According to MACE-MPA-0 (machine-learned potential), Co4NiSi10 (R-3m) (remark: without LO-TO splitting) has a top zone-centre optical mode of 360 1/cm.
At the MACE-MPA-0 (machine-learned potential) level, BaGa₅ (P6/mmm) (remark: without LO-TO splitting) shows a top zone-centre optical mode of 145 1/cm.